Simulation summary

Task: estimate the DFT-PBEsol result for K3ClBr2 in P-3m1, trigonal (pressure: 1.5 GPa).
Answer: static ε_r 4.7

Q: What does WC give for PdCu5Ti2 in I4/mmm, tetragonal?
A: The density of electronic states g(E) within roughly 0.4 eV on either side of the Fermi level is 1.346 states/eV per atom, the near-E_F spin polarization is 12.10 % and the largest on-site spin moment is 0.429 Bohr magnetons.

Q: What does DFT-PBEsol give for ZrTl2F6 in P-3m1, trigonal ((0001) in-plane biaxial strain of +3%, no out-of-plane cell relaxation) (remark: without LO-TO splitting)?
A: The highest-frequency Γ mode without LO–TO splitting is 558 cm-1.

Q: What does r²SCAN+SOC give for CsCl-type strontium oxide?
A: The E − E_rocksalt is 380.9 meV/atom.

Task: estimate the DFT-PBEsol result for rhombohedral BTO (pressure: 15 GPa) (remark: doubtful: two programs disagree under PBEsol).
Answer: lowest Γ-point phonon frequency excluding acoustic modes (imaginary reported as negative) 132.5 cm-1, mean linear thermal expansivity at 300 K 7.563 ppm/K and Grüneisen coefficient at a temperature of 300 K 1.982
As measured, BaTiO3 (P4mm) at ambient pressure has a linear thermal expansion coefficient of 10 10⁻⁶/K (typical commercial ceramic). As measured, BaTiO3 (tetragonal perovskite, P4mm) at ambient pressure has a Grüneisen parameter of 1 (293 K).

Task: estimate the DFT-PBEsol result for γ2′-AuCd.
Answer: ρ(300 K) 6.2 uOhm cm

Task: estimate the PET-OMat-S (machine-learned potential) result for Pb3Sn3S2Se4 in C2, monoclinic (biaxially strained by -0.5% in the (010) plane) (remark: without LO-TO splitting).
Answer: highest-frequency Γ mode without LO–TO splitting 190 cm-1

Q: What does DFT-r2SCAN give for Au2LaBaAs2 in P-3m1, trigonal?
A: The density of electronic states g(E) within roughly 0.2 eV on either side of the Fermi level is 0.417 states/eV per atom, the Drude ħω_p (rms average over x, y and z) is 2.577 eV, the unscreened plasma energy in the basal plane is 3.143 eV, the c-axis unscreened plasma energy is 0.407 eV, the (ρλ)_avg over directions is 29.61 10⁻¹⁶ Ω m² and the in-plane ρ_0 × λ (⊥ c) is 20.05 10⁻¹⁶ Ω m².

Task: estimate the MACE-MPA-0 (machine-learned potential) result for Ca3LaCd4Si4 in C2/m (remark: doubtful: it relaxed to a cell whose proportions differ from the given one's by over 8%).
Answer: polycrystalline transverse sound velocity 2.584 km s⁻¹ and Debye temperature (elastic) 298.4 K

Q: What does rev-vdW-DF2+SOC give for Mn3Al2Nb in P4/mmm, tetragonal (with the lattice vectors of HfAl2Mn3) (remark: doubtful: the result may owe much to the strain of another method's geometry)?
A: The largest on-site spin moment is 2.880 Bohr magnetons.

Task: estimate the DFT-PBEsol result for TaP4 in C2/c, monoclinic (remark: without LO-TO splitting).
Answer: highest-frequency Γ mode without LO–TO splitting 496 cm-1

Q: What does r²SCAN+D3(BJ)+SOC give for Bi3GaIn2Cd3S3 in Cm, monoclinic?
A: The density of electronic states g(E) within roughly 0.4 eV on either side of the Fermi level is 0.054 states/eV per atom.

Task: estimate the vdW-DF result for PtRbO6I in P312, trigonal (biaxially strained by -0.8% in the (11-20) plane).
Answer: E(ε) − E(0) 0.511 meV/atom and mean in-plane stress σ_∥ (positive = tensile) -0.593 GPa

Q: What does AM05 give for Al3Cu2PdZrSc2 in Amm2, orthorhombic?
A: The theoretical bandgap is 0.00 eV.

Task: estimate the DFT-r2SCAN result for Ga3BP3Bi in Amm2, orthorhombic.
Answer: atomic volume 20.3 A^3/atom

Task: estimate the DFT-PBEsol result for PdP2O6 in Pmna, orthorhombic.
Answer: average high-frequency dielectric constant 3.219 and isotropically averaged refractive index n(λ → ∞) 1.794